1. Ti2PtAg (P4/mmm): DFT (PBEsol) elastic constant C13 147.9 GPa, elastic constant C33 258.4 GPa, elastic constant C44 97.87 GPa, Drude plasma energy (mean over directions) 5.714 eV, Drude plasma energy (in the basal plane) 5.590 eV, Drude plasma energy (along c) 5.956 eV
2. Ga5AlP4As2 (P3m1): DFT (PBEsol) elastic constant C13 30.94 GPa, elastic constant C33 171.9 GPa, elastic constant C44 40.35 GPa, Poisson's ratio (Hill average) 0.238, Vickers hardness (empirical estimate) 7.021 GPa, longitudinal speed of sound in a polycrystal 5.652 km/s
3. ordered Ga0.5Al0.5Se (P-6m2): vdW-DF2 elastic constant C13 8.23 GPa, elastic constant C33 27.30 GPa, elastic constant C44 5.83 GPa, Poisson's ratio (Hill average) 0.261
4. MgAg2SnS4 (I-4): DFT (PBEsol) elastic constant C13 54.60 GPa, elastic constant C33 72.89 GPa, elastic constant C44 21.18 GPa, Poisson's ratio (Hill average) 0.383, longitudinal speed of sound in a polycrystal 4.318 km/s, transverse speed of sound in a polycrystal 1.877 km/s
5. Ag4IClBr2 (I-4): r2SCAN meta-GGA elastic constant C13 30.87 GPa, elastic constant C33 32.39 GPa, elastic constant C44 4.41 GPa, Poisson's ratio (Hill average) 0.459, longitudinal speed of sound in a polycrystal 2.636 km/s, transverse speed of sound in a polycrystal 0.727 km/s
6. TiVTaS6 (P3m1): r2SCAN+D3(BJ) elastic constant C13 13.19 GPa, elastic constant C33 49.04 GPa, elastic constant C44 16.28 GPa, largest spin moment on one atom 1.197 μB, Poisson's ratio (Hill average) 0.230
7. Sr3STe2 (P-3m1): DFT-LDA elastic constant C13 32.15 GPa, elastic constant C33 69.07 GPa, elastic constant C44 37.92 GPa, Poisson's ratio (Hill average) 0.247, longitudinal speed of sound in a polycrystal 4.080 km/s, transverse speed of sound in a polycrystal 2.366 km/s
8. CaZnO2 (P3121): HISS elastic constant C13 78.34 GPa, elastic constant C33 162.2 GPa, elastic constant C44 32.52 GPa, Poisson's ratio (Hill average) 0.407, longitudinal speed of sound in a polycrystal 5.975 km/s, transverse speed of sound in a polycrystal 2.368 km/s
9. Ca3Al2O6 (I4/mmm): DFT (PBEsol) elastic constant C13 64.25 GPa, elastic constant C33 266.9 GPa, elastic constant C44 74.74 GPa, Poisson's ratio (Hill average) 0.278
10. TaRu2Pt (I-4m2): HSE06 hybrid DFT elastic constant C13 207.9 GPa, elastic constant C33 530.0 GPa, elastic constant C44 218.3 GPa, Poisson's ratio (Hill average) 0.256, longitudinal speed of sound in a polycrystal 5.802 km/s, transverse speed of sound in a polycrystal 3.322 km/s
11. Ag2CoSn (P63/mmc): DFT (PBEsol) elastic constant C13 69.21 GPa, elastic constant C33 191.4 GPa, elastic constant C44 29.75 GPa, Poisson's ratio (Hill average) 0.356, longitudinal speed of sound in a polycrystal 4.205 km/s, transverse speed of sound in a polycrystal 1.986 km/s
12. NbVW (P3m1): DFT (PBEsol) elastic constant C13 197.6 GPa, elastic constant C33 288.5 GPa, elastic constant C44 70.37 GPa, Drude plasma energy (mean over directions) 6.802 eV, Drude plasma energy (in the basal plane) 6.764 eV, Drude plasma energy (along c) 6.876 eV
13. SnPAsO6 (P312): HSE06 hybrid DFT elastic constant C13 66.35 GPa, elastic constant C33 186.7 GPa, elastic constant C44 38.93 GPa, Poisson's ratio (Hill average) 0.300, longitudinal speed of sound in a polycrystal 6.778 km/s, transverse speed of sound in a polycrystal 3.625 km/s
14. MgPbP2 (I-42d): DFT (PBEsol) elastic constant C13 44.45 GPa, elastic constant C33 73.03 GPa, elastic constant C44 31.42 GPa, Poisson's ratio (Hill average) 0.319, longitudinal speed of sound in a polycrystal 4.215 km/s, transverse speed of sound in a polycrystal 2.174 km/s
15. YVN2 (R-3m): DFT (PBEsol) elastic constant C13 151.8 GPa, elastic constant C33 466.9 GPa, elastic constant C44 180.1 GPa, Drude plasma energy (mean over directions) 3.505 eV, Drude plasma energy (in the basal plane) 3.661 eV, Drude plasma energy (along c) 3.172 eV
16. KLi4NBr2 (R-3m): DFT (PBEsol) elastic constant C13 16.54 GPa, elastic constant C33 64.99 GPa, elastic constant C44 22.88 GPa, Poisson's ratio (Hill average) 0.265, longitudinal speed of sound in a polycrystal 4.375 km/s, transverse speed of sound in a polycrystal 2.475 km/s